PBE0-D3(BJ)//ωB97X-D3(BJ) run on the gas-phase dissociation Al(nBu)Cl2 → Al(nBu)Cl + Cl (remark: not checked against measurements) finished: bond dissociation energy at 0 K = 5.00 eV
HSE06 on r2SCAN+rVV10 geometries run on a free-standing (111) film of 3 cation layers cut from polar orthorhombic (Pca21) HfO2, polar axis c, with 4 H2O taken up on each face per 45 Å² cell (remark: not checked against measurements; some molecules are loosely bound and turn easily; sensitive to the arrangement of H; the k-mesh can miss a band edge) finished: ionization potential of the positively poled surface = 5.88 eV, ionization potential of the negatively polarized surface = 8.44 eV, EA of the positively polarized surface = 0.89 eV, P− surface electron affinity = 3.44 eV, theoretical band gap (counting any surface states) = 4.99 eV
r2SCAN-D4//ωB97X-D3(BJ) run on gaseous CBrI2, name: bromodiiodomethyl radical finished: adiabatic ionization potential = 7.53 eV
rev-vdW-DF2 run on the reaction Mo((CH3)3CN)2(N(CH3)2)2* → Mo(CH3C(CH2)(CH3)N)((CH3)3CN)(N(CH3)2)2* + H* on Mo(321) precovered with 5.4 Al per nm², 1.67 nm² cell (remark: this method missed its lab check on clean surfaces' barriers; the clean surface was searched harder than the layer) finished: transition-state destabilisation relative to the clean surface, both energies referenced to the gas (positive = less stable) = 1.84 eV
r2SCAN run on amorphous In-Ga-Zn oxide (In:Ga:Zn = 3:1:2), O atom (bonded to 3 In and 1 Zn; 2.43 Å from the defect) at interstitial H (charge +1; as a hydroxyl; nearest metals In at 2.6 Å, In at 2.7 Å, In at 2.8 Å, Ga at 2.8 Å and In at 2.9 Å) (remark: not checked against measurements; a learned potential made the glass; without the cell's charged background, about 0.2 eV higher per unit of positive charge; with the core hole its sign may differ) finished: ΔE_B(O 1s, initial state) with respect to the pristine-film O average = 0.10 eV, O 1s binding energy shift without final-state effects, relative to the same atom in the absence of the defect = 0.17 eV
RPA+rSE@PBEsol//r2SCAN+rVV10 run on amorphous Al2O3 with 7.2 F per nm², with adsorbed SiH4, molecularly adsorbed at 0.90 per nm² (remark: not checked against measurements; one small patch, and a learned potential made the glass; the surface is metastable, as it has a lower form) finished: energy of adsorption, negative when adsorption is favorable = -0.43 eV
r2SCAN+rVV10 run on substrate-free brookite-type TiO2 film ((001) orientation, 6 cation layers), indexing cell 9.2 × 5.4 × 5.1 Å, biaxial strain: -2%, adsorbates: none (remark: the same calculation in HSE06 missed its lab check; the k-mesh can miss a band edge) finished: IP (bulk VBM, average of both sides) = 7.54 eV
harmonic transition-state theory on RPBE//rev-vdW-DF2 run on the reaction Ir(cod)(Cp)* → Ir(Cp)* + cod* on Ir(111), cod: 1,5-cyclooctadiene (remark: DFT didn't follow the whole path; the reactant is unbound in this method, so this means little) finished: decadic logarithm of the forward rate coefficient in s⁻¹ at 200 °C = -8.7, decadic logarithm of the forward rate coefficient in s⁻¹ at 300 °C = -4.8, decadic logarithm of the forward rate coefficient in s⁻¹ at 400 °C = -2.0
HSE06 on r2SCAN geometries run on amorphous In-Ga-Zn oxide (In:Ga:Zn = 1:3:6), H atom (neighbours Zn at 1.66 Å (which has 3 O), Zn at 1.73 Å (3 O); nearest O at 2.52 and 2.53 Å) at interstitial H (charge 0; as H on metal; nearest metals Zn at 1.7 Å, Zn at 1.7 Å, Zn at 2.8 Å, Zn at 3.0 Å and Zn at 3.1 Å) (remark: a learned potential made the glass; the structure isn't a minimum in HSE06; this form is never the stable one in HSE06) finished: s-channel spin population in the atom's projector augmented-wave sphere = 0.137 electrons
LDA run on polar o-HfO2 co-doped on the cation sublattice with Gd (6.25%) and Ta (6.25%), stress-free, one Hf28Gd2Ta2O64 SQS, monodomain, 1 = long axis, 3 = polarization direction with fluorite as the nonpolar reference (remark: not checked against measurements) finished: piezoelectric stress constant e33 = -1.54 C m⁻², piezoelectric stress constant e31 = -1.32 C m⁻², piezoelectric stress constant e32 = -1.38 C m⁻², piezoelectric stress constant e15 = -0.15 C m⁻², piezoelectric stress constant e24 = 0.75 C m⁻²
scalar-relativistic ωB97M-V run on isolated Ar⁰–Kr⁰ atom pair, lowest-lying state found, measured from the free-atom dissociation limit (remark: the same calculation in r2SCAN missed its lab check on noble gases' repulsion below 80 eV) finished: potential energy of interaction with the atoms 0.2 Å apart = 11821.6 eV, potential energy of interaction with the atoms 0.25 Å apart = 7232.2 eV, potential energy of interaction with the atoms 0.3 Å apart = 4715.0 eV, potential energy of interaction with the atoms 0.35 Å apart = 3257.0 eV, potential energy of interaction with the atoms 0.4 Å apart = 2354.3 eV, potential energy of interaction with the atoms 0.45 Å apart = 1716.2 eV
HSE06 (partly with r2SCAN force constants) + T-matrix and Boltzmann transport run on 4H-SiC, carbon-site germanium, 4H polytype, C(h) site, q = +1, 1 unpaired electron, no phonon-carrier scattering, defect concentration 1×10²⁰ cm⁻³, directionally averaged (remark: the same calculation in r2SCAN missed its lab check on dopants that give free carriers; the defect's scattering is probably a little low; leaves out scattering by the defect's spin or reorientation; rough, as its electronic state depends on the k-points; the force constants are rough) finished: phonon thermal conductivity degradation (T = 300 K) = 69 %, thermal resistivity increment ΔW (300 K) = 4.8 m K/kW
CCSD(T)//ωB97X-D3(BJ) run on reaction MoO2H2(g) + e⁻ → Mo(O)H2⁺(g) + O⁻(g) + e⁻ (remark: not checked against measurements; some of this molecule's thresholds have a large triples correction) finished: thermochemical threshold at 0 K = 13.48 eV
r2SCAN run on the Al adatom on Al-terminated P21/m AuAl(001), ideal cut, lowest-energy termination, cell with β = 92° (remark: not checked against measurements; its lowest form is Al on Au's site plus Au adatom; may include the magnetism of the slab's underside; this ideal face wouldn't be stable in equilibrium) finished: Vineyard frequency prefactor, hop along [010] = 5.7 THz, absolute value of the imaginary vibrational frequency at the transition state, along [010] = 1.3 THz
rev-vdW-DF2 run on NH2 adsorbed on Co/Si-terminated CoSi2(110) (remark: this method missed its lab check) finished: formation energy with NH3(g) and H2(g) as reference states = -1.04 eV
HSE06 ΔSCF on r2SCAN+rVV10 geometries run on Cl-terminated Si(100)-(2×1) (one Cl per dimer atom), Ga atom (in C4H10Ga; bonded to 2 C, and to Cl of the surface) of reacted GaEt3 (split into C4H10ClGa (with Cl from the slab, with no bond to the surface) and C2H5 (on Si)), θ = 0.85 nm⁻² (remark: its lab check passed, but had no case like this; its calibration, in a metal, may not carry over; other products may be lower) finished: Ga 2p3/2 core-electron binding energy (CEBE) from the adsorbate-free substrate's vacuum level on a scale anchored to one measured line = 1122.68 eV
HSE06 run on alpha-quartz SiO2, silicon self-interstitial, net spin moment: 0 μB for charge +4, 1 μB for charge +3, metastable defect configuration for charge +4 (remark: one charge is never the lowest (negative U); an unsure charge correction; one vibration describes it poorly; such values missed their lab check) finished: Huang–Rhys S of the final charge state +4 after a vertical transition at the geometry of charge state +3 = 89, effective vibrational energy ħΩ of the charge +4 state along the +4/+3 configuration coordinate = 32 meV, Huang–Rhys S of the final charge state +3 after a vertical transition at the geometry of charge state +4 = 120, effective vibrational energy ħΩ of the charge +3 state along the +4/+3 configuration coordinate = 19 meV, emission FWHM at 0 K for electron capture in charge state +4 = 0.51 eV
rev-vdW-DF2 run on surface step BH3* + Cl* → BH2* + HCl* on the (111) face of nickel (remark: this method missed its lab check; probably too high; only an estimate, as no saddle converged) finished: E_a relative to separately adsorbed reactants = 1.81 eV
RPBE//rev-vdW-DF2 run on Mo(PF3)3(ads) → Mo(PF3)2(ads) + PF3(ads) on Mo3Si(110) with Si termination finished: transition-state energy relative to the adsorbed reactant = 1.14 eV
B3LYP-D4/C-PCM run on fourth transition state in the aqueous cleavage of the Si-N bond of SiF2-NH in the ring SiF2NH(SiH2NH)2 (a cluster model of silicon nitride) by HF, 3 further explicit waters, etchant at 1 mol/L, associative path; at this point: Si-N breaks finished: length of the Si–N bond to the leaving group = 2.780 Å, absolute value of the imaginary frequency = 82 cm^-1
B2GP-PLYP-D3(BJ)//ωB97X-D3(BJ) run on electron-impact polar dissociation of PdBr gas to Br⁻ + Pd⁺ (remark: not checked against measurements; includes a large, rough spin-orbit shift) finished: thermochemical threshold at 0 K = 7.42 eV
r2SCAN run on amorphous InGaZnO4 generated with a cooling rate of 3 K/ps, O atom (bonded to 3 Ga at 1.85 to 1.89 Å), sample 5, generated by quenching, no defect introduced (remark: such values missed their lab check; a learned potential made the glass) finished: nuclear quadrupole coupling constant C_Q of ¹⁷O = 5.45 MHz, asymmetry parameter of the nuclear quadrupole interaction = 0.31
ωB97M-V//ωB97X-D3(BJ) run on gaseous NH2CHCH2NH2 (remark: not checked against measurements; the ion is at best metastable) finished: electron affinity (adiabatic) = -0.18 eV
binary-encounter-Bethe (BEB) theory on Hartree-Fock orbitals with an ωB97M-V threshold run on gaseous Mo(cod), name: (1,5-cyclooctadiene)molybdenum (remark: not checked against measurements; Hartree-Fock's electronic state may differ from DFT's) finished: Maxwellian electron-impact ionization rate coefficient at T_e = 2 eV = 1.9e-15 m³/s, Maxwellian electron-impact ionization rate coefficient at T_e = 3 eV = 1e-14 m³/s, Maxwellian electron-impact ionization rate coefficient at T_e = 5 eV = 4.9e-14 m³/s, Maxwellian electron-impact ionization rate coefficient at T_e = 10 eV = 2.1e-13 m³/s